First-principles data

Within optB88-vdW, trigonal ZrSi2C3 (#156) (remark: doubtful) is found to have a hole eff. mass (directional harmonic avg.) of 0.906 m_0.